Calculated properties

## AgCdSbSe4 (I-4), bands: hse06, direction: fastest, kelvin: 300, field: 100, length: 50
ensemble Monte Carlo (on r2SCAN's valleys corrected by HSE06) results
maximum electron drift velocity: 1.08 10⁷ cm/s
field strength at which the electron drift velocity rises to 90% of its maximum: 11 kV/cm
electric field at peak electron drift velocity: 15 kV/cm
(v_peak − vd(2E_peak))/v_peak for electrons: 27 %
electron drift velocity vd at E = 100 kV/cm: 0.44 10⁷ cm/s
mean electron energy ⟨E⟩ (F = 100 kV/cm): 0.453 eV